{"formula": "O on N's site with added H near the interface of Al2O3 on GaN(0001)", "case": "in the GaN, 0.9 Å away from interface 1 with Al₂O₃, gallium face (0001)", "xc": "HSE06", "remark": "one site in one model; not checked against measurements", "E_B for H relative to H_i 5.1 Å into GaN (E_F at GaN VBM, E_B > 0 bound) [eV]": 0.82, "dissociation energy to interstitial H 5.1 Å inside the GaN, Fermi level at the middle of the GaN band gap [eV]": 0.82, "binding energy of H (positive for bound) referenced to the H interstitial 5.1 Å deep in GaN, E_F at the conduction-band minimum of GaN [eV]": 1.33}